First-principles data

Formula  Theory  Calculated E_g^dir [eV]  experimental value
chalcopyrite cadmium silicon arsenide  PBE  0.387  band gap 1.6 eV